First-principles data

Mn3Ni3SbP2 in P-6 was studied in DFT-PBE, where its lattice constant a equals 6.124 Å, its lattice constant c equals 3.530 Å, its density equals 7.598 g/cm³, its mean distance to the nearest neighbour equals 2.352 Å, its shortest distance from Sb to its first shell of neighbours equals 2.433 Å and its longest distance from Sb to its first shell of neighbours equals 2.747 Å.